Calculated properties

Ni5GeB2 (space group I4/mcm) was studied in r2SCAN, where its Ni 3d electron count per atom (filled states) equals 8.8, its barycentre of the filled part of the Ni 3d band referenced to the Fermi energy equals -2.44 eV, its Ge 4s electron count per atom (filled states) equals 1.4, its barycentre of the filled part of the Ge 4s band referenced to the Fermi energy equals -10.27 eV, its Ge 4p electron count per atom (filled states) equals 3.2 and its barycentre of the filled part of the Ge 4p band referenced to the Fermi energy equals -4.77 eV.